monoclinic HfO2, defect pair of sulfur at the oxygen position and a hafnium vacancy defect, charge -1, spin 1/2, on the O site with 3 Hf at a mean 2.08 Å, about C1 symmetry, nucleus: O with 1 S at 1.61 Å and 2 Hf at 2.12 to 2.32 Å, 1.61 Å from the atom with the most spin; r2SCAN on HSE06 geometries (remark: this charge is never the stable one; in a test radical the isotropic part was over 25% off the all-electron value); isotropic ¹⁷O hyperfine coupling a: -17.5 MHz; axial ¹⁷O hyperfine coupling b (A∥ = a + 2b): -16.5 MHz
monoclinic O2Zr in P2_1/c, No. 14, molybdenum at the zirconium position, charge -1, spin 3/2, about C1 symmetry, nucleus: O with 3 Zr at 2.09 to 2.16 Å, 2.73 Å from the atom with the most spin; DFT-HSE06; isotropic ¹⁷O hyperfine coupling a: -10.7 MHz; axial ¹⁷O hyperfine coupling b (A∥ = a + 2b): -1.64 MHz; quadrupole coupling eQVzz/h of ¹⁷O: 1.64 MHz; field-gradient asymmetry η: 0.42; net spin on the atom (in its Voronoi cell): 0.046 electrons; net s spin on the atom (in its PAW sphere): 0.004 electrons
sapphire (Al2O3), platinum interstitial, charge +1, spin 1/2, about C1 symmetry, nucleus: O with 4 Al at 1.86 to 1.99 Å, 2.48 Å from the atom with the most spin; DFT-HSE06; isotropic ¹⁷O hyperfine coupling a: 8.26 MHz; axial ¹⁷O hyperfine coupling b (A∥ = a + 2b): 0.93 MHz; quadrupole coupling eQVzz/h of ¹⁷O: 2.93 MHz; field-gradient asymmetry η: 0.78; net spin on the atom (in its Voronoi cell): -0.009 electrons; net s spin on the atom (in its PAW sphere): -0.001 electrons
cubic Y2O3 in Ia-3, Fe on Y's site, charge -2, spin 3/2, on the Y site with 6 O at a mean 2.28 Å, about C1 symmetry, nucleus: O with 3 Y at 2.17 to 2.23 Å, 2.84 Å from the atom with the most spin; DFT-HSE06; isotropic ¹⁷O hyperfine coupling a: -2.14 MHz; axial ¹⁷O hyperfine coupling b (A∥ = a + 2b): -1.26 MHz; quadrupole coupling eQVzz/h of ¹⁷O: -0.82 MHz; field-gradient asymmetry η: 0.59; net spin on the atom (in its Voronoi cell): 0.014 electrons; net s spin on the atom (in its PAW sphere): 0.001 electrons
HfZrO4 in Pc, Y on Zr's site, polar orthorhombic phase, Hf and Zr in alternate (001) planes, charge +1, spin 1, about C1 symmetry, nucleus: O with 2 Hf at 2.08 to 2.13 Å, 1 Zr at 2.20 Å and 1 Y at 3.04 Å, 4.61 Å from the atom with the most spin; DFT-HSE06 (remark: a lower, rearranged state exists); isotropic ¹⁷O hyperfine coupling a: -3.85 MHz; axial ¹⁷O hyperfine coupling b (A∥ = a + 2b): -4.05 MHz; quadrupole coupling eQVzz/h of ¹⁷O: 0.82 MHz; field-gradient asymmetry η: 0.60; net spin on the atom (in its Voronoi cell): 0.045 electrons; net s spin on the atom (in its PAW sphere): 0.001 electrons